Compound; Symmetry; System; Method; Remark; Result
Cu5Ni; R32; -; PET-OMat-S (machine-learned potential); -; energy of formation 0.02 eV/atom
C18H10Cl2O2Te2; P-1; -; r2SCANh; -; theoretical smallest direct gap 1.519 eV
SnZnNa2Se4; Fmm2; -; WC; doubtful: it includes the strain energy of another functional's geometry; energy relative to the I-42m order with 100% unlike pairs 18.92 meV/atom
Pb2MgZnTe4; Pmmm; -; WC; -; density of states within about 0.2 eV of the Fermi level 0.244 states/eV per atom
LaRbS2; R-3m; -; PBEsol; -; bulk modulus 41 GPa
C24H16S2; P21/c; at 2 GPa; r2SCAN+D3(BJ); -; hole mass (harmonic mean over directions) 2.216 m_e
Pd3PtCo4; R3m; -; MACE-MPA-0 (machine-learned potential); -; bulk modulus 188 GPa
NiCu5V2; P-4m2; -; mBEEF; -; volume 11.6 Å³/atom
SnC2N4; Pn-3m; -; B1WC; -; theoretical smallest direct gap 5.242 eV
Re4W2Nb; I4mm; -; PET-OMat-S (machine-learned potential); -; volume 15.9 Å³/atom
Ta2Y3N5O2; I4/mmm; P = 10 GPa; HSE06; -; "lattice constant a 3.953 Å; lattice constant c 19.40 Å; density 8.004 g/cm³; mean distance to the nearest neighbour 2.083 Å; shortest distance from N to its first shell of neighbours 1.949 Å; longest distance from N to its first shell of neighbours 1.983 Å"
GaCdZnLiSe4; I-4; -; PET-OMat-S (machine-learned potential); -; volume 25.3 Å³/atom